Simulation summary

## Ba2CaCu2Si2 (R-3m)
r²SCAN+rVV10 results
layer exfoliation energy: 38.6 meV/Å^2
exfoliation energy per unit area without the van der Waals term: 30.0 meV/Å^2

## Ti2TaB4 (Imm2)
r2SCAN results
shear modulus G: 234 GPa
E: 539 GPa

## PrAcAl2O6 (Fm-3m)
HSE06 results
remark: 4f levels left out
calculated direct gap E_g^dir: 4.83 eV

## triclinic Mg13ZnGe14Sb27P (P1)
HSEsol results
calculated band gap E_g: 0.69 eV

## ScCo2P2 (I4/mmm), interstitial H
r2SCAN results
binding energy of an extra hydrogen atom to the host lattice: -1.05 eV
effective volume of one added hydrogen atom: 2.9 Å^3
change in total magnetic moment of the cell on adding one H atom: 0.16 Bohr magnetons

## orthorhombic La3Ir2Cu (Pnma)
r2SCAN results
theoretical density: 9.74 g/cm3
E_hull (compound itself excluded from the hull): 11 meV per atom
crystal binding energy relative to isolated atoms: 5.61 eV/atom
D(E_F): 0.53 per eV per atom

## triclinic Mn3V3O8 (P-1), (001) surface plane
RPBE results
RPBE molecular adsorption energy of CO2: -0.94 eV

## trigonal Ti35N36 (P3m1)
PBEsol results
compression modulus: 298 GPa

## monoclinic In8Te12S3 (C2/c)
HSE06 with spin-orbit coupling results
minimum direct gap minus fundamental gap from HSE06 with spin-orbit coupling: 0.02 eV
HSE06 energy gap without minus with spin-orbit interaction: 0.09 eV

## monoclinic V2W2O11 (C2/m), (001) surface plane
r²SCAN+U+rVV10 results
surface formation energy: 0.41 J/m²

## Pt5Cu2Si (Pbam), (201) surface
r2SCAN results
E_vac − E_F: 5.34 eV

## orthorhombic Ba6SrCuSn8O24 (Cmcm)
r²SCANh results
average volume per atom: 13.8 A^3/atom